DFT results

We ran PBEsol on HSE06 geometries on Tc at the Al position (Tc_Al) in AlN (aluminum nitride) (S = 5/2 center, net charge -1, symmetry ~C3v) and found that its total spin-up minus spin-down population of the Al atoms is 0.44 electrons, its total spin-up minus spin-down population of the N atoms is 1.08 electrons and its total spin-up minus spin-down population of the Tc atoms is 3.48 electrons.